Calculated properties

Within PET-OMAD-S (machine-learned potential), A15 V3Ge (space group Pm-3n) (-1% uniaxial strain along [001]) (remark: without LO-TO splitting) is found to have a highest zone-center phonon frequency of 275 cm⁻¹.
Within MACE-MPA-0 (machine-learned potential), Mg₂CdZn₃Se₆ (space group P3m1) is found to have a formation energy of -0.7 eV per atom.